| crystal | space group | system | functional | remark | hole conductivity effective mass (directional harmonic mean) [m_e] |
|---|---|---|---|---|---|
| C$_8$H$_{18}$N$_2$O$_4$ | C2/m | - | vdW-DF-C09 | doubtful | 4.133 |
| C$_4$H$_5$F$_2$NO$_2$ | P2$_1$/c | P = 1.5 GPa | rVV10 | doubtful | 7.707 |
| 2H-YCuO2 | P63/mmc | - | DFT (LDA) | doubtful | 1.565 |
| Cs$_2$NaNF$_6$ | Fm$\bar{3}$m | P = 3 GPa | DFT-PBEsol | doubtful | 6.587 |